DFT results

## amorphous-phase InGaZnO4, O atom (neighbours Zn at 1.95 Å (which has 4 O), Zn at 1.97 Å (4 O), In at 2.14 Å (6 O), In at 2.28 Å (6 O)), no defects, quench #2
HSE06 ΔSCF on r2SCAN geometries results
remark: not checked against measurements; a learned potential made the glass
core-electron binding energy shift ΔCEBE of O 1s from the O mean in the defect-free film: -0.46 eV